formula, symmetry, system, theory, a [Å], lattice constant c [Å], density [g cm⁻³], mean NN distance [Å], shortest Sb–X distance (X in the first shell) [Å], largest Sb–ligand distance in the first coordination shell [Å]
GeSb2SeTe3, R3m, -1.5% biaxial strain in the (0001) plane, rVV10, 4.225, 41.96, 5.974, 2.956, 2.865, 3.218